First-principles data

NdSmLu2O6 (space group P21/m, #11) by DFT-PBE => volume 14.4 Å3/atom
LiOCN (space group R3m, #160) by DFT-r2SCAN => calculated density 1.89 g/cm3, energy relative to competing phases 104 meV per atom, cohesive energy per atom 5.28 eV atom⁻¹
EuYbBe2Si2 (space group P-3m1, #164) by DFT-r2SCAN => maximum local moment m_max 6.78 μB, magnetization 0.74 T, magnitude of the spin polarisation of the Fermi-level density of states 93 %, energy advantage of parallel spin alignment over the best alternative arrangement 49 meV per magnetic atom
Li3CuO3 (space group P42/mnm, #136) by DFT-r2SCAN => total magnetic moment per atom 0.00 μ_B/atom
GdHBr (space group R3m, #160) by r2SCAN+rVV10 => formation energy -1.15 eV atom⁻¹
Zr3Ta2Ir3 (space group P63/mcm, #193) by DFT-PBE => volume 18.7 Å3/atom
SBr2 (space group Cc) by rev-vdW-DF2 => formation energy 0.07 eV atom⁻¹
LiCaBi (space group Pnma, #62) by DFT-PBE => calculated density 5.37 g/cm3, cohesive energy per atom 2.84 eV atom⁻¹
ThSnI (space group P4/nmm, #129) by DFT-r2SCAN => G-modulus 18 GPa, Young's modulus 46 GPa
Ca3La3Sb4 (space group Amm2) by DFT-r2SCAN => formation energy -1.23 eV atom⁻¹
Cs3Sb7 (space group P63mc, #186) by DFT-HSE06 => calculated minimum vertical gap between the valence and conduction bands 1.75 eV
KOsWO6 (space group Imma, #74) by r2SCAN+rVV10 => maximum local moment m_max 1.14 μB, magnetization 0.00 T, energy advantage of parallel spin alignment over the best alternative arrangement -116 meV per magnetic atom